DFT results

hexagonal intermetallic IrAl3 (0001) surface (P63/mmc), 7.7 Å thick by HSE06 -> calculated band gap 0.00 eV
TaMn (Pm-3m) by LDA -> calculated band gap 0.00 eV
trigonal In2Al4P5Sb (P3m1), neutral Al-site vacancy (V(Al)) (site 1 of 4), supercell of 36 atoms by SCAN+rVV10 -> calculated gap between filled and empty levels 0.000 eV
orthorhombic intermetallic SrAg2GaSn (Imm2) by rev-vdW-DF2 -> density of states within about 0.4 eV of the Fermi level 0.425 states/eV per atom